- Y₆RhBi₂ (P6̄2m), no spin: r²SCAN energy of formation -0.7 eV/atom
- Cu₃VO₆ (Cmc2₁): r2SCAN+U energy of formation -1.2 eV/atom
- Ca₂Rh₃Si (R3̄m): r²SCAN energy of formation -0.7 eV/atom
- AcGe2 (I41/amd): r²SCAN energy of formation -0.7 eV/atom
- PdAu2Zn (I4/mmm): r²SCAN energy of formation -0.3 eV/atom
- Nb₂Se (C2/m): r2SCAN+rVV10 energy of formation -0.6 eV/atom
- Os₂NbGa (Fm3̄m): r²SCAN energy of formation -0.3 eV/atom
- Ag₂Te₂Se (R3̄m): r2SCAN+rVV10 energy of formation 0.0 eV/atom
- Cu₃Hg₂Ga₃Te₈ (P4̄): r2SCAN+rVV10 energy of formation -0.3 eV/atom
- Ag₁₆Zn₈TiSi₇Se₃₂ (I4̄): HSE06 energy of formation -0.5 eV/atom
- Lu(SeO3)F (P21/m): HSE06 energy of formation -2.4 eV/atom
- orthorhombic GdMnO₃: r²SCAN energy of formation -3.0 eV/atom
- Mn (P4₁32): r²SCAN energy of formation 0.0 eV/atom; vs observed: formation enthalpy = 2 kJ/mol, or 0.021 eV/atom (β, 298 K)
- Fe₅Co₃ (Im3̄m): OFR2 energy of formation -0.1 eV/atom
- Ti₃NbPb₂C₂ (P3m1): r2SCAN+rVV10 energy of formation -0.6 eV/atom
- ordered GaSb₀.₅P₀.₅ (I4̄2d): r²SCAN energy of formation -0.3 eV/atom